Simulation summary

RPBE gives an isolated Cu adatom on Co(0001) whose top layer contains Ru at a fraction of 1/4 (remark: not checked against measurements; the added element's arrangement is assumed) an E_d (hopping, easiest direction) of 0.132 eV.
DFT-PBEsol predicts that a single Pt adatom on one layer of pseudomorphic Pt on Ru(0001) (remark: not checked against measurements; the added element's arrangement is assumed) has an E_d (hopping, easiest direction) of 0.182 eV.
RPBE gives a single Mo adatom on 1 ML pseudomorphic Mo/Ta(110) (remark: not checked against measurements; the added element's arrangement is assumed) an E_d (hopping, easiest direction) of 0.630 eV and an activation energy for adatom exchange with a surface atom of 1.287 eV.
r²SCAN+rVV10 gives a Ti adatom on Cu(110) (remark: this method missed its lab check on barriers; the adatom is metastable, as it's lower once it enters or rearranges the surface) an E_d (hopping, easiest direction) of 0.221 eV, an activation energy for adatom hopping in the second easiest direction of 1.499 eV and an activation energy for adatom exchange with a surface atom of 0.294 eV.
DFT-PBEsol gives an isolated Rh adatom on Rh(111) with 0.25 ML of Ta substituted into the surface layer (remark: not checked against measurements; the added element's arrangement is assumed) an E_d (hopping, easiest direction) of 0.573 eV.
DFT-PBEsol gives an isolated Cu adatom on W(110) under 3% biaxial compressive strain (remark: not checked against measurements) an E_d (hopping, easiest direction) of 0.304 eV.
DFT-PBEsol gives an isolated Cu adatom on Mo(110) whose top layer contains Si at a fraction of 1/4 (remark: not checked against measurements; the added element's arrangement is assumed) an E_d (hopping, easiest direction) of 0.396 eV and an activation energy for adatom exchange with a surface atom of 0.827 eV.
DFT-PBEsol gives a Ru adatom on Mg(0001) (remark: the same calculation in r2SCAN+rVV10 missed its lab check on barriers; the adatom is metastable, as it's lower once it enters or rearranges the surface; functionals disagree on its spin) an E_d (hopping, easiest direction) of 0.094 eV and an activation energy for adatom exchange with a surface atom of 0.045 eV.
r²SCAN+rVV10 predicts that Al/TiN(111) (Ti-terminated, clean), single adatom (remark: this method missed its lab check on barriers; the program warned about an electronic state; the slab's magnetism may be an artefact) has an E_d (hopping, easiest direction) of 0.137 eV.